At the r2SCAN level, monoclinic Ta2WO8 (Cm, No. 8) shows a V/N of 14 Å^3/atom.
According to r2SCAN+rVV10, orthorhombic Sr4ON2 (Cmc2_1, No. 36) has a V/N of 20 Å^3/atom.
According to r2SCAN+rVV10, monoclinic La2Co2S5 (P2_1/c, No. 14) has a V/N of 20 Å^3/atom.
According to r2SCAN+U, cubic CsFeSiO4 (F-43m, No. 216) has a V/N of 18 Å^3/atom.